formula & system & functional & remark & log10(r_net / s⁻¹) per site at 250 °C, competing reactions neglected & log10(r_net / s⁻¹) per site at 400 °C, competing reactions neglected & log10(r_net / s⁻¹) per site at 550 °C, competing reactions neglected \\
\hline
amorphous SiO2 with 4.1 OH/nm² & reaction O-H* + MoCl5 → O-MoCl4* + HCl at a full inhibitor layer of butanoic acid (bound by nPrCOOH + OH* → C4H7O2* + H2O; 3.4 per nm²), supercell area 1.45 nm², p_gas = 10 Pa & transition-state theory on optB88-vdW//r²SCAN+rVV10 & not checked against measurements; an unconfirmed saddle; one patch of a glass that a learned potential made; the separated products may be too high; the slab has a lower form; with estimated vibrations & -13.9 & -10.8 & -8.9 \\